Simulation summary

clean Si(100) surface with the p(2×2) buckled-dimer reconstruction, one impact of a neutral 50 eV Ne atom, normal incidence, impact parameters 1.79 Å to top-layer Si and 0.84 Å to Si at depth 1.4 Å, slab at 0 K, depth measured from the topmost host atom, positive inward
functional: r2SCAN molecular dynamics
remark: one trajectory, not a mean
Ek(slab) after 0.6 fs: 0.00 eV
Ek(slab) after 3.6 fs: 0.00 eV
Ek(slab) after 6.6 fs: 0.00 eV
Ek(slab) after 9.6 fs: 0.03 eV
Ek(slab) after 12.6 fs: 0.16 eV
Ek(slab) after 15.8 fs: 0.85 eV

pristine ruthenium (0001) surface, one impact of a neutral 15 eV Ar atom, normal incidence, impact parameters 0.77 Å to top-layer Ru and 1.30 Å to Ru at depth 2.0 Å, slab at 0 K, depth measured from the topmost host atom, positive inward
functional: r2SCAN molecular dynamics
remark: one trajectory, not a mean
Ek(slab) after 64.8 fs: 3.20 eV
Ek(slab) after 76.3 fs: 3.70 eV
Ek(slab) after 87.5 fs: 2.94 eV
Ek(slab) after 109.7 fs: 2.47 eV
Ek(slab) after 120.8 fs: 2.58 eV
Ek(slab) after 162.4 fs: 4.41 eV